Q: What does SevenNet-0 (machine-learned potential) give for Pb2SnTiO6 in Amm2?
A: The shear modulus (Hill average) is 26.22 GPa and the Young's modulus (Hill average) is 72.51 GPa.